- SiHCl₂/NiSi(111) (Ni/Si termination, Cp precoverage 1.9 nm⁻²), 1.54 nm² of surface per periodic cell: rev-vdW-DF2 (remark: this method missed its lab check on clean surfaces; the clean surface's cell may differ in width) adsorption energy penalty vs. the clean surface (positive = weaker binding) -0.17 eV
- H(ads) on Rh(111) with an existing CO coverage of 5.7 nm⁻², 1.57 nm² of surface per periodic cell: r²SCAN+rVV10//rev-vdW-DF2 (remark: the same calculation in rev-vdW-DF2 missed its lab check on clean surfaces; the slab's lower magnetic state isn't used; the clean surface's cell may differ in width) adsorption energy penalty vs. the clean surface (positive = weaker binding) -0.05 eV